DFT results

ωB97X-D3(BJ) run on gaseous ZrO(OH)⁺, singlet, cation of: hydroxooxozirconium finished: vibrational zero-point energy = 0.440 eV
ωB97X-D3(BJ) run on gaseous ScH2(OH), name: dihydrido(hydroxo)scandium finished: vibrational zero-point energy = 0.594 eV, lowest harmonic frequency = 170 cm-1, harmonic wavenumber of the highest-frequency mode = 4001 cm-1
ωB97X-D3(BJ) run on gaseous Sc(SiH3)Cl2⁺, doublet, rearranged, cation of: dichloro(silyl)scandium finished: vibrational zero-point energy = 0.795 eV, lowest harmonic frequency = 45 cm-1, harmonic wavenumber of the highest-frequency mode = 2378 cm-1
ωB97X-D3(BJ) run on gaseous RuFCl3⁻, quartet, anion of: trichlorofluororuthenium finished: vibrational zero-point energy = 0.145 eV, lowest harmonic frequency = 26 cm-1, harmonic wavenumber of the highest-frequency mode = 589 cm-1
ωB97X-D3(BJ) run on gaseous Al(SiMe3)Cl2⁻, doublet, anion of: dichloro(trimethylsilyl)aluminium finished: vibrational zero-point energy = 3.104 eV
ωB97X-D3(BJ) run on gaseous TaF4Cl, name: chlorotetrafluorotantalum finished: vibrational zero-point energy = 0.280 eV, lowest harmonic frequency = 81 cm-1, harmonic wavenumber of the highest-frequency mode = 731 cm-1
ωB97X-D3(BJ) run on gaseous MoI2⁺, quartet, cation of: molybdenum diiodide finished: vibrational zero-point energy = 0.039 eV
ωB97X-D3(BJ) run on gaseous SO(OH)2⁻, doublet, in loosely held pieces, anion of: sulfurous acid finished: vibrational zero-point energy = 0.851 eV, lowest harmonic frequency = 65 cm-1, harmonic wavenumber of the highest-frequency mode = 3731 cm-1
ωB97X-D3(BJ) run on gaseous EtSH⁺, doublet, cation of: ethanethiol finished: vibrational zero-point energy = 2.016 eV
ωB97X-D3(BJ) run on gaseous InMe2⁻, singlet, anion of: dimethylindium finished: vibrational zero-point energy = 1.824 eV
ωB97X-D3(BJ) run on gaseous SiI(OMe)3, name: iodotrimethoxysilane finished: vibrational zero-point energy = 3.563 eV
ωB97X-D3(BJ) run on gaseous WCl5(NEtMe)⁻, doublet, anion of: pentachloro(ethylmethylamido)tungsten finished: vibrational zero-point energy = 3.218 eV
ωB97X-D3(BJ) run on gaseous WSF4⁺, doublet, cation of: tetrafluorosulfidotungsten finished: vibrational zero-point energy = 0.308 eV, lowest harmonic frequency = 125 cm-1, harmonic wavenumber of the highest-frequency mode = 798 cm-1
ωB97X-D3(BJ) run on gaseous Ir(MeCp)(cod), name: (1,5-cyclooctadiene)(methylcyclopentadienyl)iridium finished: vibrational zero-point energy = 8.119 eV
ωB97X-D3(BJ) run on gaseous VO2F, name: fluorodioxovanadium finished: vibrational zero-point energy = 0.233 eV
ωB97X-D3(BJ) run on gaseous In(NHMe)3, name: tris(methylamido)indium finished: vibrational zero-point energy = 4.369 eV
ωB97X-D3(BJ) run on gaseous TeCl, name: tellurium monochloride finished: vibrational zero-point energy = 0.025 eV, ω_harm = 408 cm-1
ωB97X-D3(BJ) run on gaseous OsCp, name: (cyclopentadienyl)osmium (remark: a structure keeps a stray imaginary mode) finished: vibrational zero-point energy = 2.261 eV
ωB97X-D3(BJ) run on gaseous PtHMe3⁻, doublet, anion of: hydridotrimethylplatinum finished: vibrational zero-point energy = 3.069 eV
ωB97X-D3(BJ) run on gaseous BBr3(NCMe), name: (acetonitrile)tribromoboron finished: vibrational zero-point energy = 1.483 eV
ωB97X-D3(BJ) run on gaseous AlCl2(Me-amd), name: dichloro(N,N'-dimethylacetamidinato)aluminium finished: vibrational zero-point energy = 3.715 eV
ωB97X-D3(BJ) run on gaseous AlMe2(NSi2H6)⁺, doublet, cation of: (disilylamido)dimethylaluminium finished: vibrational zero-point energy = 3.473 eV
ωB97X-D3(BJ) run on gaseous XeF⁻, singlet, in loosely held pieces, anion of: xenon monofluoride finished: vibrational zero-point energy = 0.007 eV, ω_harm = 114 cm-1
ωB97X-D3(BJ) run on gaseous Se(NH2)⁺, singlet, cation of: amidoselenium finished: vibrational zero-point energy = 0.704 eV
ωB97X-D3(BJ) run on gaseous PH2(OEt), name: ethoxyphosphine finished: vibrational zero-point energy = 2.430 eV
ωB97X-D3(BJ) run on gaseous SCl, name: sulfur monochloride finished: vibrational zero-point energy = 0.037 eV, ω_harm = 604 cm-1
ωB97X-D3(BJ) run on gaseous SOBr⁺, singlet, cation of: bromooxosulfur finished: vibrational zero-point energy = 0.139 eV
ωB97X-D3(BJ) run on gaseous BHMeCl⁻, doublet, anion of: chloro(methyl)borane (remark: the ion is at best metastable) finished: vibrational zero-point energy = 1.306 eV, lowest harmonic frequency = 204 cm-1, harmonic wavenumber of the highest-frequency mode = 3076 cm-1
ωB97X-D3(BJ) run on gaseous RuCpCl(CO)⁻, doublet, anion of: carbonylchloro(cyclopentadienyl)ruthenium finished: vibrational zero-point energy = 2.529 eV
ωB97X-D3(BJ) run on gaseous Rh(Me-amd)(cod)⁻, doublet, anion of: (1,5-cyclooctadiene)(N,N'-dimethylacetamidinato)rhodium (remark: the ion is at best metastable) finished: vibrational zero-point energy = 8.446 eV
ωB97X-D3(BJ) run on gaseous GaMe2(OSiH3)⁺, doublet, cation of: dimethyl(siloxo)gallium finished: vibrational zero-point energy = 2.720 eV
ωB97X-D3(BJ) run on gaseous HfCl(OH)⁻, doublet, anion of: chloro(hydroxo)hafnium finished: vibrational zero-point energy = 0.341 eV, lowest harmonic frequency = 31 cm-1, harmonic wavenumber of the highest-frequency mode = 4060 cm-1